DFT results

Cu₂LuSi₂ in I4/mmm | hybrid DFT (HSE06) | density of states within about 0.2 eV of the Fermi level 0.162 states/eV per atom
Al₄Np in Imma | DFT (r2SCAN) (remark: not the ground state) | density of states within about 0.2 eV of the Fermi level 0.367 states/eV per atom | spin polarisation near the Fermi level 16.16 % | largest spin moment on one atom 3.578 μB
In₂ZnPd₂ in P4/mbm | hybrid DFT (HSE06) | density of states within about 0.2 eV of the Fermi level 0.202 states/eV per atom
AlV₃ in P4/mmm, (110) slab, 10.8 Å thick film | DFT (r2SCAN) | density of states within about 0.2 eV of the Fermi level 0.870 states/eV per atom
Al₂Ta₃ in P4/mbm, (100) slab, 13.8 Å thick film | MGGAC | density of states within about 0.2 eV of the Fermi level 0.513 states/eV per atom
Al₃AgTi₂ in P3m1 | HSE12s | density of states within about 0.2 eV of the Fermi level 0.476 states/eV per atom
BaIrPdIn2 in P4/nmm, (100) surface, 4.7 Å film | r2SCAN+SOC (remark: doubtful) | density of states within about 0.2 eV of the Fermi level 0.477 states/eV per atom
Cd₂Sm, film, in (10-10) orientation,, about 9 Å thick, with indium in place of the outermost cadmium | DFT (PBEsol) | density of states within about 0.2 eV of the Fermi level 3.358 states/eV per atom | spin polarisation near the Fermi level 69.86 % | largest spin moment on one atom 5.566 μB